Computed values

L11 CoPt (R-3m), (10-10) surface, 3.8 Å film by PET-OMat-S (machine-learned potential) => γ_surf 1.92 J/m²
HfTi2N3 (Immm), (001) surface, 4.6 Å film by SevenNet-l3i5 (machine-learned potential) => γ_surf 2.63 J/m²
Mg4ZnO5 (#71), (010) surface plane, slab thickness = 8.4 Å by SevenNet-0 (machine-learned potential) => γ_surf 0.81 J/m²
In2Ga3As5 (#119), (100) surface plane, slab thickness = 8.2 Å by r²SCAN (remark: doubtful: it includes the strain energy of another functional's geometry) => γ_surf 0.63 J/m²